reaction Cu(hfac)(cod)(g) + 4/3 (CH3)3CNH2(g) → Cu(s) + 11/8 cyclo[CHCHCHCHCHCHCHCH](g) + 4/3 CH3C(CH2)CH3(g) + 2 CO(g) + 2/3 N2(g) + 6 HF(g), cod: 1,5-cyclooctadiene, hfac: hexafluoroacetylacetonate | r²SCAN+rVV10//rev-vdW-DF2 (remark: this method missed its lab check, putting depositions too far uphill) | ΔE_elec of reaction: 5.13 eV | ΔG at 200 °C with each gas at 1 bar: -2.34 eV | ΔG at 300 °C with each gas at 1 bar: -3.74 eV | ΔG at 400 °C with each gas at 1 bar: -5.14 eV
gaseous GeEtCl, name: chloro(ethyl)germanium | binary-encounter-Bethe (BEB) theory on G0W0 levels//ωB97X-D3(BJ) (remark: not checked against measurements) | total ionization cross section at an incident electron energy of 70 eV: 13.5 Å² | total ionization cross section at an incident electron energy of 100 eV: 12.7 Å² | total ionization cross section at an incident electron energy of 200 eV: 9.64 Å² | total ionization cross section at an incident electron energy of 500 eV: 5.45 Å² | total ionization cross section at an incident electron energy of 1000 eV: 3.25 Å²
RhSi [Pnma], vanadium-for-Si substitution, chemical-potential range limited by precipitation of the pure elements or by vacancies forming spontaneously, without other compounds as competing phases | r2SCAN (remark: not checked against measurements) | solution energy of V under Rh-rich conditions, relative to bulk V: 0.44 eV | solution energy of V under Si-rich conditions, relative to bulk V: 2.13 eV
solid Fe(phen)2(CNS)2, molecular crystal, space group Pbcn, 4 formula units per primitive cell | r²SCAN-D4//rev-vdW-DF2 (remark: the same calculation in rev-vdW-DF2 missed its lab check on differences between like compounds) | energy of sublimation in the static-lattice approximation: 260.8 kJ mol⁻¹ | estimated sublimation enthalpy ΔH_sub at 298 K (static ΔE_sub − 2RT): 255.9 kJ mol⁻¹ | D4 contribution to ΔE_sub (static): 126.2 kJ mol⁻¹